Calculated properties

optB86b-vdW run on TaNiGe (001) (Pnma), 14.2 Å film finished: vacuum work function = 4.44 eV
r2SCAN run on TbCuSb2 (100) (P4/nmm), 4.3 Å film (remark: doubtful: the cell isn't fully relaxed) finished: vacuum work function = 4.41 eV
PBEsol run on Cd2SSe (P-1), P substituting for Se (site 2 of 2), 1 in 9 finished: lattice constant a = 3.890 angstrom, lattice parameter b = 7.807 angstrom, unit cell dimension c = 8.699 angstrom, average distance from the impurity site to the 6 nearest atoms = 2.690 angstrom, volume change per atom = -0.185 %
MS-PBEl run on Ga7P4As3 (Cm), Ge substituting for As (site 2 of 3), 1 in 9 (remark: doubtful: it includes the strain energy of another functional's geometry) finished: ΔE_sub = 1.36 eV